DFT results

With RPBE//rev-vdW-DF2, we obtain for the step H2O2* → OOH* + H* on hfac-precovered Rh(111) (1.3 hfac/nm²) (1.57 nm² cell, hfac: hexafluoroacetylacetonate) (remark: an adsorbed state may be short-lived; only an estimate, as no saddle converged; a reactant or product has no intact minimum) an activation barrier from the adsorbed reactant of 1.09 eV.